Calculated properties

Calculations on neutral magnesium on the aluminum site (site 1 of 3) in rhombohedral Mg5Al9 [No. 166] (56-atom supercell, Mg-rich conditions) with PET-OMAD-S (machine-learned potential) yield an energy of formation of 0.3 eV.